Calculated properties

Within HISS, the point defect O(As) (site 2 of 3) in rhombohedral In₆PAs₅ (space group R3) (1/20 substitution) (remark: doubtful) is found to have a total spin moment m_s of the cell of 1 Bohr magnetons. Within DFT-r2SCAN, the point defect Nb(Sn) in rock-salt tin selenide (space group Fm3̄m) (Nb doping level: 6.25%) is found to have a total spin moment m_s of the cell of 3 Bohr magnetons and a highest spin moment of any atom of 2.134 Bohr magnetons. The point defect S(O) (site 3 of 3) in huntite-type LaFe₃B₄O₁₂ (S doping level: 8.33%) was studied in PBEsol+U (remark: not the ground state), where its total spin moment m_s of the cell equals 15 Bohr magnetons and its highest spin moment of any atom equals 4.313 Bohr magnetons. Within ωB97X, the point defect V(Br)⁰ in rhombohedral Ba₂AuO₂Br (space group R3̄m) (cell size N_atoms = 24) is found to have a total spin moment m_s of the cell of 1 Bohr magnetons. A neutral P vacancy (next to 4 Al) in GaAl2P3 (space group P63mc) (36-atom cell) was studied in WC (remark: doubtful), where its total spin moment m_s of the cell equals 0.243 Bohr magnetons and its highest spin moment of any atom equals 0.016 Bohr magnetons. Ga substituting for Si (site 1 of 2) in keatite (SiO2) (space group P43212) (1 in 12) was studied in AM05, where its total spin moment m_s of the cell equals 1 Bohr magnetons and its highest spin moment of any atom equals 0.154 Bohr magnetons. Cd substituting for In (site 2 of 2) in TlIn4I5 (space group C2/m) (1 in 12) was studied in DFT-r2SCAN, where its total spin moment m_s of the cell equals 1 Bohr magnetons and its highest spin moment of any atom equals 0.474 Bohr magnetons. The point defect Sr(Y) in M-yttrium tantalate (1/4 substitution) was studied in DFT-PBEsol (remark: doubtful), where its total spin moment m_s of the cell equals 0.345 Bohr magnetons and its highest spin moment of any atom equals 0.046 Bohr magnetons. Sn substituting for Fe in calcite-type FeBO3 (space group R-3c) (1 in 8) was studied in DFT-PBEsol (remark: doubtful: the moment doesn't fit the electron count, so bands are partly filled on this k-mesh), where its total spin moment m_s of the cell equals 4.347 Bohr magnetons and its highest spin moment of any atom equals 3.830 Bohr magnetons. The point defect V(Al)⁰ (site 5 of 6) in monoclinic ordered Sc₀.₁₂₅Ga₀.₁₂₅Al₀.₇₅N (space group Pm) (cell size N_atoms = 32) was studied in DFT (LDA) (remark: doubtful: the moment doesn't fit the electron count, so bands are partly filled on this k-mesh), where its total spin moment m_s of the cell equals 1.375 Bohr magnetons and its highest spin moment of any atom equals 0.233 Bohr magnetons. The point defect Cᵢ⁰ in hexagonal Fe₃GaSi₂ (iron gallium silicide) (space group P6/mmm) (cell size N_atoms = 36) was studied in DFT-r2SCAN (remark: doubtful), where its total spin moment m_s of the cell equals 31.76 Bohr magnetons. Within DFT (LDA), a neutral Hf vacancy in HfTi3Zn4 (space group P4/mmm) (32-atom cell) (remark: doubtful) is found to have a total spin moment m_s of the cell of 0.019 Bohr magnetons. Within DFT-HSE06, the point defect Si(P) (site 4 of 4) in trigonal In₃Al₃P₄As₂ (space group P3m1) (1/12 substitution) (remark: doubtful) is found to have a total spin moment m_s of the cell of 0.000 Bohr magnetons and a highest spin moment of any atom of 0.000 Bohr magnetons. Within DFT-PBEsol, Ge substituting for P in Al4PAs3 (space group P-4m2) (1 in 4) (remark: doubtful) is found to have a total spin moment m_s of the cell of 0.193 Bohr magnetons and a highest spin moment of any atom of 0.042 Bohr magnetons. Within LDA+U, the point defect Ag(Na) (site 1 of 2) in monoclinic Na₂Li₂NpO₅ (sodium lithium neptunium oxide) (space group Cm) (1/8 substitution) is found to have a total spin moment m_s of the cell of 4 Bohr magnetons and a highest spin moment of any atom of 0.989 Bohr magnetons. Within vdW-DF, As substituting for O (site 1 of 4) in Ba2ZnO3 (space group C2/c) (1 in 12) (remark: doubtful) is found to have a total spin moment m_s of the cell of 0.500 Bohr magnetons and a highest spin moment of any atom of 0.291 Bohr magnetons. The point defect Se(Br) in orthorhombic NaCaClBr₂ (space group Cmcm) (1/12 substitution) was studied in DFT-r2SCAN, where its total spin moment m_s of the cell equals 1 Bohr magnetons and its highest spin moment of any atom equals 0.691 Bohr magnetons. Within PBEsol+U, vanadium at the Sn position in rock-salt tin telluride (1/16 substitution) is found to have a total spin moment m_s of the cell of 3.003 Bohr magnetons and a highest spin moment of any atom of 2.685 Bohr magnetons. Within DFT-r2SCAN, the point defect Pb(Sc) in zircon scandium vanadate (Pb doping level: 25%) (remark: doubtful: the moment doesn't fit the electron count, so bands are partly filled on this k-mesh) is found to have a total spin moment m_s of the cell of 0.843 Bohr magnetons and a highest spin moment of any atom of 0.189 Bohr magnetons. Within AM05, the point defect P(O) (3-fold site) in fergusonite lutetium niobate (1/16 substitution) is found to have a total spin moment m_s of the cell of 1 Bohr magnetons and a highest spin moment of any atom of 0.275 Bohr magnetons. Within DFT-r2SCAN, Nb substituting for W in K3HWOS4 (space group Pmn21) (1 in 4) is found to have a total spin moment m_s of the cell of 1 Bohr magnetons and a highest spin moment of any atom of 0.224 Bohr magnetons. Within DFT-PBEsol, the point defect Hᵢ⁰ in monoclinic CsC₂O₂ (space group C2/m) (cell size N_atoms = 40) is found to have a total spin moment m_s of the cell of 1 Bohr magnetons and a highest spin moment of any atom of 0.179 Bohr magnetons. Within mBJ, the point defect V(In)⁰ in rhombohedral ordered ScIn₀.₅Ga₀.₅O₃ (space group R3) (cell size N_atoms = 40) is found to have a total spin moment m_s of the cell of 3 Bohr magnetons and a highest spin moment of any atom of 0.713 Bohr magnetons. The point defect Bi(Cu) in monoclinic CuMnBr₆ (copper manganese bromide) (space group C2/m) (1/4 substitution) was studied in DFT-HSE06, where its total spin moment m_s of the cell equals 16 Bohr magnetons and its highest spin moment of any atom equals 3.832 Bohr magnetons. Within r2SCAN+D3(BJ), the point defect Ir(Ga) in 2H beta-gallium selenide (1/16 substitution) (remark: doubtful) is found to have a total spin moment m_s of the cell of 0.222 Bohr magnetons and a highest spin moment of any atom of 0.133 Bohr magnetons. Within PBEsol+D3(BJ), a neutral In vacancy (site 1 of 2) in In2Ga2Al3P7 (space group R3m) (42-atom cell) (remark: doubtful: the moment doesn't fit the electron count, so bands are partly filled on this k-mesh) is found to have a total spin moment m_s of the cell of 1.207 Bohr magnetons and a highest spin moment of any atom of 0.287 Bohr magnetons. The point defect V(Sc)⁰ (site 2 of 4) in monoclinic YSc₄AlN₆ (yttrium scandium aluminum nitride) (space group Pm) (cell size N_atoms = 24) was studied in mTASK (remark: doubtful: the moment doesn't fit the electron count, so bands are partly filled on this k-mesh), where its total spin moment m_s of the cell equals 2.463 Bohr magnetons and its highest spin moment of any atom equals 0.399 Bohr magnetons. The point defect Pd(Li) in tetragonal RbLiCdS₂ (rubidium lithium cadmium sulfide) (space group I4̄m2) (1/5 substitution) was studied in r2SCAN+rVV10, where its total spin moment m_s of the cell equals 1 Bohr magnetons. N substituting for O (next to 2 Ca and 4 Sr) in SrCaO2 (space group P4/mmm) (1 in 16) was studied in r2SCAN+D3(BJ)-ATM, where its total spin moment m_s of the cell equals 1 Bohr magnetons and its highest spin moment of any atom equals 0.813 Bohr magnetons. The point defect N(O) (site 2 of 8) in monoclinic HfTi₂VO₈ (hafnium titanium vanadium oxide) (space group Cm) (1/32 substitution) was studied in r2SCAN+D3(BJ)-ATM, where its total spin moment m_s of the cell equals 3 Bohr magnetons and its highest spin moment of any atom equals 0.778 Bohr magnetons. The point defect As(Te) (site 1 of 4) in hexagonal ordered In₀.₂₅Al₀.₇₅Te (space group P6₃mc) (1/24 substitution) was studied in r2SCAN+D3(BJ) (remark: doubtful: the moment doesn't fit the electron count, so bands are partly filled on this k-mesh), where its total spin moment m_s of the cell equals 0.556 Bohr magnetons and its highest spin moment of any atom equals 0.082 Bohr magnetons. Within PBEsol+D3(BJ), the point defect Sb(Se) (site 3 of 3) in monoclinic ordered SrS₀.₂₅Se₀.₇₅ (space group P2/c) (1/12 substitution) (remark: doubtful: the moment doesn't fit the electron count, so bands are partly filled on this k-mesh) is found to have a total spin moment m_s of the cell of 0.722 Bohr magnetons and a highest spin moment of any atom of 0.435 Bohr magnetons.